Simulation summary

We ran r²SCAN on a neutral Zn vacancy in ZnSnP2 in P-42c and found that its vacancy-induced change in total magnetic moment is 0.00 μ_B.

When a V_O⁰ center in K₅Ba₃Bi₄Hf₄O₂₄ in No. 111 is calculated with r²SCAN, the vacancy-induced change in total magnetic moment is 0.00 μ_B.

We ran r2SCAN+U on a v_V⁰ center in MgV₃O₄ in No. 139 and found that its vacancy-induced change in total magnetic moment is 2.03 μ_B.

When a V_Pd⁰ center in TiNi3-type ThPd₃ is calculated with r²SCAN, the vacancy-induced change in total magnetic moment is 0.00 μ_B.

When a neutral Pd vacancy in TaPd2 in I4/mmm is calculated with LDA, the vacancy-induced change in total magnetic moment is 0.00 μ_B.

We ran r²SCAN on a V_N⁰ center in LuHfN₂ in No. 227 and found that its vacancy-induced change in total magnetic moment is 0.00 μ_B.

We ran r²SCAN on a V_N⁰ center in RaHfN₂ in No. 129 and found that its vacancy-induced change in total magnetic moment is 0.00 μ_B.

We ran r²SCAN on a V_Sr⁰ center in Sr₁₅SiO₁₆ in No. 160 and found that its vacancy-induced change in total magnetic moment is 0.00 μ_B.

When a V_O⁰ center in LiMnTa₂O₆ in No. 146 is calculated with r²SCAN, the vacancy-induced change in total magnetic moment is 3.94 μ_B.

When a V_O⁰ center in neodymium iridate in No. 4 is calculated with r²SCAN (remark: 4f moments left out), the vacancy-induced change in total magnetic moment is -0.08 μ_B.

When a V_Cu⁰ center in TaPd₂Cu in No. 139 is calculated with r²SCAN, the vacancy-induced change in total magnetic moment is 0.00 μ_B.

We ran r2SCAN+rVV10 on a V_Te⁰ center in LiCa₂InAs₂Te in No. 12 and found that its vacancy-induced change in total magnetic moment is 0.97 μ_B.

When a V_Se⁰ center in Ba₈Bi₃AsSe₂ in No. 5 is calculated with r²SCAN, the vacancy-induced change in total magnetic moment is 0.00 μ_B.

We ran r²SCAN on a V_N⁰ center in BeAl₂SiN₄ in No. 7 and found that its vacancy-induced change in total magnetic moment is 1 μ_B.

We ran r²SCAN on a V_Ga⁰ center in Ag₃Ga₃Te₂O₁₂ in No. 230 and found that its vacancy-induced change in total magnetic moment is 3 μ_B.

When a V_N⁰ center in Mo₆Ni₃GaN₂ in No. 4 is calculated with r²SCAN, the vacancy-induced change in total magnetic moment is 0.00 μ_B.

We ran r2SCAN+U on a V_O⁰ center in Ca₂HfTiO₆ in No. 14 and found that its vacancy-induced change in total magnetic moment is 2 μ_B.

When a neutral N vacancy in V4Al2CN in P-3m1 is calculated with r²SCAN, the vacancy-induced change in total magnetic moment is 0.00 μ_B.

When a V_O⁰ center in NaCu₂Ta₄O₁₂ in No. 59 is calculated with r²SCAN, the vacancy-induced change in total magnetic moment is -2 μ_B.

We ran r²SCAN on a V_N⁰ center in ErHfN₂ in No. 141 (remark: 4f moments left out) and found that its vacancy-induced change in total magnetic moment is 0.00 μ_B.

When a V_S⁰ center in Ca₆Bi₂S₉ in No. 15 is calculated with r2SCAN+rVV10, the vacancy-induced change in total magnetic moment is 0.00 μ_B.

When a V_Ni⁰ center in TaNiGa in No. 216 is calculated with r²SCAN, the vacancy-induced change in total magnetic moment is 0.00 μ_B.

We ran r²SCAN on a V_O⁰ center in Ni₅Ta₃O₁₂ in No. 1 and found that its vacancy-induced change in total magnetic moment is 0.00 μ_B.

We ran r2SCAN+rVV10 on a V_Bi⁰ center in Bi₂SeS₂ in No. 166 and found that its vacancy-induced change in total magnetic moment is 1 μ_B.

When a V_Nb⁰ center in Nb₃Ru in No. 123 is calculated with r²SCAN, the vacancy-induced change in total magnetic moment is 0.00 μ_B.

When a V_Fe⁰ center in TiWFe₄Al₂ in No. 123 is calculated with r²SCAN, the vacancy-induced change in total magnetic moment is 0.00 μ_B.

When a V_S⁰ center in Ca₆Cd₂As₂S₅ in No. 166 is calculated with r²SCAN, the vacancy-induced change in total magnetic moment is 0.00 μ_B.

When a neutral Se vacancy in BaLa2CdSe5 in I4/mcm is calculated with r2SCAN+rVV10 (remark: unsure), the vacancy-induced change in total magnetic moment is 0.00 μ_B.

We ran r²SCAN on a V_N⁰ center in Sc₇Ti₂₂TaW₃N₃₃ in No. 1 and found that its vacancy-induced change in total magnetic moment is 0.00 μ_B.

When a V_Se⁰ center in Sr₃LaSbTe₂Se in No. 160 is calculated with r2SCAN+rVV10, the vacancy-induced change in total magnetic moment is 0.00 μ_B.

When a V_Ge⁰ center in Ag₂CdGeSe₄ in No. 82 is calculated with r2SCAN+rVV10, the vacancy-induced change in total magnetic moment is 0.00 μ_B.

We ran r2SCAN+rVV10 on a V_Te⁰ center in Mg₉Zn₂As₄Te₅ in No. 119 and found that its vacancy-induced change in total magnetic moment is 0.00 μ_B.